Calculated properties

Within r²SCAN+rVV10 shifted to the HSE06 gap, monoclinic rubidium neptunium plutonium sulfide Rb3Np2PuS6 in C2/m, #12 is found to have a real part of the refractive index for E ∥ a at 589 nm of 2.20, a refractive index along the b axis at 589 nm of 2.25 and a refractive index along c* at a wavelength of 589 nm of 2.25.
Within r²SCAN, hexagonal intermetallic LaPt3Al2 in P6/mmm, #191 is found to have a principal component of the electric field gradient at the platinum site of 5.91 ×10²¹ V/m² and an EFG asymmetry parameter η at the Pt site of 0.69.
Within r²SCAN+rVV10, monoclinic potassium gold zirconium telluride KAuZrTe3 in P2_1/m, #11 is found to have a principal component of the electric field gradient at the gold site of 5.50 ×10²¹ V/m² and an EFG asymmetry parameter η at the Au site of 0.51.
Within r²SCAN, HfPdPtZn in I-4m2 is found to have a principal component of the electric field gradient at the hafnium site of -2.87 ×10²¹ V/m², a magnitude of the Hf quadrupole coupling constant of 234 MHz and a highest-frequency Hf NQR line of 50.1 MHz.
Rb2HgHfI6 in R-3 was studied in r²SCAN+rVV10, where its magnitude of the Hg quadrupole coupling constant equals 74.8 MHz and its highest-frequency Hg NQR line equals 37.4 MHz.
YFeCo3B in P6/mmm was studied in r²SCAN (remark: Frozen waves, with the older PAW data and other k-points and smearing, don't reproduce the mode at 39 cm⁻¹, so its frequency and any shift are doubtful), where its pressure coefficient dω/dp of the highest optical phonon equals 5.9 cm-1/GPa, its Grüneisen constant of the highest-frequency vibration equals 1.56 and its minimum mode Grüneisen parameter γ_min (ω ≥ 50 cm-1) equals 0.3.
Within r²SCAN, the Mössbauer hyperfine parameters of 197Au in orthorhombic intermetallic Pd6AuAl2 in Fmmm, #69 is found to have a quadrupolar splitting for Au of -0.50 mm/s, a principal component of the electric field gradient at the gold site of -4.59 ×10²¹ V/m² and an EFG asymmetry parameter η at the Au site of 0.37.
tetragonal LaFe2GeP in I4mm, #107 was studied in r²SCAN + spin-orbit coupling, where its magnetic anisotropy energy density equals 0.59 MJ/m³ and its E_MAE equals 0.16 meV per magnetic atom.
P-62m Pd2Si(10-10) on C2/m CuAl(11-2) was studied in r²SCAN+rVV10, where its work of separation W_sep equals 2.88 J/m^2, its shortest interatomic distance across the interface equals 2.36 Å and its ΔΦ (Pd2Si relative to CuAl) equals 0.44 eV.
Hole carriers in monoclinic copper oxide Cu2O in P2_1/m, #11 was studied in HSE06 + spin-orbit coupling, where its thermopower at 600 K for a doping level of 1e+18 cm⁻³ equals 150 μV/K, its thermopower at 600 K for a doping level of 1e+19 cm⁻³ equals 321 μV/K, its thermopower at 600 K for a doping level of 1e+20 cm⁻³ equals 155 μV/K and its thermopower at 600 K for a doping level of 1e+21 cm⁻³ equals 71 μV/K.
A chlorine dopant on an oxygen site (ClO) in triclinic scandium niobium oxide Sc11Nb3O24 in P1, #1 (site 1a at 0.4 0.37 0.58, in the growth that favours it most) was studied in r²SCAN with HSE06 band edges (remark: further charges may be stable), where its formation energy E_f of the defect with charge +1 for a Fermi level at the top of the valence band equals -1.70 eV.
A ruthenium dopant on an aluminum site (RuAl) in non-crystalline AlN was studied in HSE (remark: this method missed its lab check in oxides; a learned potential made the glass; only 2 of 6 sites gave a value), where its standard deviation over sites of the vertical charge transition level above the VBM, charge +2 to +3 equals 0.14 eV.
orthorhombic intermetallic Co3Ir in Pmmn, #59 was studied in r²SCAN, where its principal component of the electric field gradient at the iridium site equals 0.74 ×10²¹ V/m², its EFG asymmetry parameter η at the Ir site equals 0.90, its magnitude of the Ir quadrupole coupling constant equals 14.5 MHz and its highest-frequency Ir NQR line equals 8.19 MHz.
Within r²SCAN with HSE06 band edges, a native boron interstitial (B_i) in orthorhombic CsNbB2O6 in Pmn2_1, #31 is found to have a (+2/+3) triple donor level above the valence band of 3.11 eV and a (+2/+3) triple donor level below the conduction band of 1.70 eV.
an InAs(100)/AlSb(100) stack, coincidence cell 2 was studied in r²SCAN+rVV10, where its ideal work of separation equals 1.96 J/m^2.
tetragonal intermetallic HfTi2Sn in P4/mmm, #123 was studied in r²SCAN + spin-orbit coupling, where its local orbital moment on Ti for spin quantisation along the c axis equals -0.031 μB and its orbital moment μL of Ti for spins parallel to the a axis equals -0.051 μB.
Within r²SCAN + spin-orbit coupling, tetragonal intermetallic Ti4Mn3Ru in P4/mmm, #123 is found to have a local orbital moment on Ru for spin quantisation along the c axis of 0.011 μB and an orbital moment μL of Ru for spins parallel to the a axis of 0.009 μB.
orthorhombic intermetallic Ni14PtCu in Amm2, #38 was studied in r²SCAN, where its principal component of the electric field gradient at the platinum site equals 1.32 ×10²¹ V/m² and its EFG asymmetry parameter η at the Pt site equals 0.28.
Within r²SCAN+rVV10 with HSE06 band edges, BiAlO3(11-20)/SrTiO3(110) is found to have an Ec(BiAlO3) - Ec(SrTiO3) of 0.19 eV.
cubic calcium gold antimonide CaAu4Sb in F-43m, #216 was studied in r²SCAN, where its principal component of the electric field gradient at the gold site equals -26.4 ×10²¹ V/m², its EFG asymmetry parameter η at the Au site equals 0.00, its magnitude of the Au quadrupole coupling constant equals 349 MHz and its highest-frequency Au NQR line equals 175 MHz.
Within HSE, Si vacancy in Cu2CdSiSe3S in Cm is found to have a (-3/-2) triple acceptor level above the valence band of 1.26 eV and a (-3/-2) triple acceptor level below the conduction band of 0.41 eV.
The Mössbauer hyperfine parameters of 197Au in tetragonal intermetallic CoAuAl2 in P4/mmm, #123 was studied in r²SCAN, where its quadrupolar splitting for Au equals -1.28 mm/s, its principal component of the electric field gradient at the gold site equals -12.1 ×10²¹ V/m² and its EFG asymmetry parameter η at the Au site equals 0.00.
Within r²SCAN+rVV10 with HSE06 band edges, ZrNI on BiTeI (remark: unreliable, as it has next to no gap) is found to have an Ec(ZrNI) - Ec(BiTeI) of 1.118 eV.
A native titanium interstitial (Ti_i) in dolomite-type BaTi(BO3)2 in R-3, #148 (in the growth that favours it most) was studied in r²SCAN with HSE06 band edges (remark: further charges may be stable; The perfect crystal gains by a distortion that a defect or a carrier set off in another calculation, so it is probably unstable at 0 K, and these numbers are for the undistorted form), where its formation energy E_f of the defect with charge +2 for a Fermi level at the top of the valence band equals -3.89 eV.
Within r²SCAN, orthorhombic intermetallic Sr6MgAu in Amm2, #38 is found to have a transport spin polarisation of -25 %.
Within r²SCAN with HSE06 band edges, a lanthanum dopant on a barium site (LaBa) in monoclinic barium silver palladium fluoride BaAg2PdF6 in C2/m, #12 (in the growth that favours it most) (remark: further charges may be stable) is found to have a formation energy E_f of the defect with charge +1 for a Fermi level at the top of the valence band of -0.18 eV.
Within r²SCAN, Sr2RuH6 in Fm-3m (at 300 K) is found to have a percentage contribution of four-phonon processes to the scattering of heat-carrying phonons of 27 and a percentage of lattice thermal conductivity from wave-like tunnelling of 2.
chalcopyrite CuBSe2 in I-42d, #122 was studied in GW (G0W0@r²SCAN), where its theoretical minimum direct band gap equals 2.55 eV, its theoretical band gap including spin-orbit coupling equals 2.53 eV and its theoretical minimum direct band gap with spin-orbit coupling equals 2.53 eV.
Within r²SCAN + spin-orbit coupling, TiCrSi in P-62m is found to have a magnetic anisotropy energy density of -0.57 MJ/m³ and an E_MAE of -0.15 meV per magnetic atom.
orthorhombic Sc3PN in Cmcm, #63 was studied in r²SCAN, where its magnetic moment equals 0.0 μ_B/atom.
Within r²SCAN, the (20-1) facet of monoclinic bismuth oxide BiO2 in C2/c, #15 (terminated by a half layer of Bi over 2 O) is found to have an outward relaxation of surface Bi atoms relative to the slab center of -0.15 Å.
Within HSE, a chlorine dopant on an oxygen site adjacent to a lanthanum dopant on an aluminum site (ClO–LaAl) in corundum (Al2O3) is found to have a total magnetic moment in charge state +2 of 1 μB and a total magnetic moment in charge state +1 of 0 μB.